crystal	space group	system	theory	result
(10-10) NiAs-type chromium antimonide surface	No. 194	13.9 Å film	DFT (PBE)	mean distance to the closest neighbouring atom 2.724 Å; vertical distance between the film's topmost and bottommost nuclei 12.73 Å; shortest interatomic distance 2.710 Å
(10-10) delafossite copper indium oxide surface	-	5.8 Å film	DFT (PBE)	mean distance to the closest neighbouring atom 1.890 Å; vertical distance between the film's topmost and bottommost nuclei 5.684 Å